DFT results

| crystal | space group | case | theory | remark | highest phonon wavenumber at q = 0 (without LO–TO splitting) [cm⁻¹] |
|---|---|---|---|---|---|
| Sn4As7N | R3 | - | PBEsol | without LO-TO splitting | 464 |
| V2Os3 | I4/mmm | - | PET-OMat-S (machine-learned potential) | without LO-TO splitting | 297 |
| MgLaSn | I4/mmm | - | r2SCAN | without LO-TO splitting | 223 |
| V2Nb2CN3 | P4mm | - | PET-OMAD-S (machine-learned potential) | without LO-TO splitting | 668 |
| CaScSb | I4/mmm | - | PBEsol | without LO-TO splitting | 238 |
| Mg2HfZr7Zn2 | I4mm | +1% uniaxial strain along [001] | r2SCAN | without LO-TO splitting | 232 |
| InGa2P3 | I-4m2 | +2.4% biaxial strain in the (001) plane | PET-OMat-S (machine-learned potential) | without LO-TO splitting | 333 |
| KLaS2 (potassium lanthanum sulfide) | R-3m | - | PBEsol+D3 | without LO-TO splitting | 242 |
| MgCu2SnTeSe3 | Cm | - | MACE-MPA-0 (machine-learned potential) | without LO-TO splitting | 254 |
| MoRh | P4/mmm | - | HSE12s | without LO-TO splitting | 201 |
| ZrMoN | P4/nmm | at 4 GPa | PBEsol | without LO-TO splitting | 580 |
| In4P2AsSb | P3m1 | - | GFN1-xTB (tight binding) | without LO-TO splitting | 335 |